We ran r²SCAN on In4AlSb5 (R-3m) and found that its E_form is -0.03 eV atom⁻¹. We ran GGA-PBEsol on CaLaCuAsP (Cm) and found that its E_form is -1.00 eV atom⁻¹. We ran HSE on In5AlP4Sb2 (P3m1) and found that its E_form is -0.27 eV atom⁻¹. When NaAu3MnTe4 (P-43m) is calculated with rMS-RPBEl, the E_form is -0.25 eV atom⁻¹. We ran GGA-PBEsol on ordered Sn0.5Si0.5P (I-42d) and found that its E_form is 0.01 eV atom⁻¹. When K2CuAuCl6 (I4/mmm) is calculated with PET-MAD-S 1.6 (machine-learned potential), the E_form is -1.28 eV atom⁻¹. When TaRhCo2 (P4/mmm) is calculated with DFT-LDA (remark: doubtful: it includes the strain energy of another functional's geometry), the E_form is -0.39 eV atom⁻¹. We ran HSE on MgSnSi2O6 (R-3) (remark: doubtful: it includes the strain energy of another functional's geometry) and found that its E_form is -2.41 eV atom⁻¹. We ran GGA-PBEsol on YLuSi2O7 (C2) and found that its E_form is -3.25 eV atom⁻¹. We ran r²SCAN on Ag2SnSSe2 (Cmc21) and found that its E_form is -0.29 eV atom⁻¹. When ordered Mg0.5Zn0.5In2Se4 (R3m) is calculated with r²SCAN, the E_form is -0.78 eV atom⁻¹. When Ru3RhNiAl5 (P4mm) is calculated with SevenNet-l3i5 (machine-learned potential), the E_form is -0.78 eV atom⁻¹. We ran MACE-MPA-0 (machine-learned potential) on Sc2SnO (P63/mmc) and found that its E_form is -1.79 eV atom⁻¹. When C4H8N10S8 (P-1) is calculated with DFT-LDA (remark: doubtful: it includes the strain energy of another functional's geometry), the E_form is -0.02 eV atom⁻¹. We ran r²SCAN on GeSc2S4 (I-4m2) and found that its E_form is -1.53 eV atom⁻¹. We ran r2SCAN+rVV10 on PtZrSe3Te (Pm) and found that its E_form is -0.87 eV atom⁻¹. We ran HSE on In3BNAs3 (R3m) (remark: doubtful: it includes the strain energy of another functional's geometry) and found that its E_form is 0.56 eV atom⁻¹. When SrCaB4C4 (P4/mcc) is calculated with HSE, the E_form is -0.34 eV atom⁻¹. When MnNi5Zn6 (Immm) is calculated with vdW-DF-cx (remark: doubtful: it includes the strain energy of another functional's geometry), the E_form is -0.21 eV atom⁻¹. When Ta2Pd2AlIn (P-4m2) is calculated with MS1, the E_form is -0.24 eV atom⁻¹. We ran DFT-LDA on PtTeSe (P-3m1) (remark: doubtful: it includes the strain energy of another functional's geometry) and found that its E_form is -0.28 eV atom⁻¹. We ran PET-OMAD-S (machine-learned potential) on AlGaSSe2 (Cc) and found that its E_form is -0.73 eV atom⁻¹. We ran r²SCAN on W2CrTe4Se2 (P3m1) (remark: doubtful: it includes the strain energy of another functional's geometry) and found that its E_form is -0.20 eV atom⁻¹. We ran SevenNet-0 (machine-learned potential) on Mg3VRh4 (R-3m) and found that its E_form is -0.53 eV atom⁻¹. We ran WC on Rb4MoS4 (P-43m) (remark: doubtful: it includes the strain energy of another functional's geometry) and found that its E_form is -1.00 eV atom⁻¹. When Re3Se2Te4 (P-6m2) is calculated with DFT-LDA (remark: doubtful: it includes the strain energy of another functional's geometry), the E_form is 0.25 eV atom⁻¹. When ordered Cd0.4Hg0.2Zn0.4Te (R3m) (R3m ordering, 30% unlike pairs) is calculated with GGA-PBEsol, the E_form is -0.32 eV atom⁻¹. When RuPtCu2Al2 (Fmm2) is calculated with r²SCAN, the E_form is -0.12 eV atom⁻¹. We ran r²SCAN on Ni2SbAsO8 (Imm2) and found that its E_form is -1.25 eV atom⁻¹. When Lu2AsTe (P3m1) is calculated with HSE (remark: doubtful: it includes the strain energy of another functional's geometry), the E_form is -1.55 eV atom⁻¹. When Zr3ScPt4Pd8 (I4/mmm) is calculated with HSE, the E_form is -1.12 eV atom⁻¹. When CsKMnCl4Br2 (I-4m2) is calculated with GGA-PBEsol, the E_form is -1.44 eV atom⁻¹.